Calculations on cubic CdNa2Pb (F-43m) with PBEsol with the coupling to phonons yield a Sommerfeld coefficient γ of 1.94 mJ/(mol K²).